Formula & Symmetry & Case & Theory & Remark & Result & observed \\
\hline
gas-phase dissociative ionization e⁻ + AlH(SiMe3) → Al(SiMe3)⁺ + H + 2 e⁻ & - & - & ωB97M-V//ωB97X-D3(BJ) & not checked against measurements & 0 K thermochemical limit for the reaction 8.69 eV & - \\
Ir(111) at a terrace loading of 1.0 Cl/nm² & - & etch step *Ir + *Cl → IrCl(g) (the Ir is an adatom, and takes Cl from the terrace), 1.02 nm² cell & RPBE//r²SCAN+rVV10 & not checked against measurements; its electronic state is in doubt & energy change of the surface reaction up to the adsorbed products, without desorption -0.51 eV; ΔEr to the lowest-energy adsorbed product found -1.43 eV & - \\
dissociative electron attachment to gas-phase SiHClBrI yielding I⁻ and SiHClBr & - & - & r²SCAN-D4//ωB97X-D3(BJ) & not checked against measurements & 0 K thermochemical limit for the reaction -0.01 eV & - \\
PtSi (platinum silicide) & Pnma & (101) facet, outer planes as cut: Si/Pt2/Pt/Pt at depths of 0.0/0.2/1.7/1.8 Å, axes: 5.7 × 3.6 × 6.0 Å & optB88-vdW//rev-vdW-DF2 & not checked against measurements & E_vac − EF 5.00 eV & PtSi (Pnma): work function 5.4 eV (approximate mid-value of reported values) \\